First-principles data

Crystal  Case  Method  Remark  He kinetic energy after reflection [eV]  Energy ratio E1/E0 of the scattered He projectile [%]  Angle of emergence of the backscattered He from the normal [degrees]  Scattering angle of reflected He relative to the incident direction [degrees]
adsorbate-free W(100)  one impact of a neutral 25 eV He atom, incident along the normal, on a line that passes 1.19 Å from W at the top and 1.11 Å from W 1.5 Å below the top, slab at 0 K  r2SCAN molecular dynamics  not checked against measurements; one trajectory, not a mean  23.21  92.8  47  133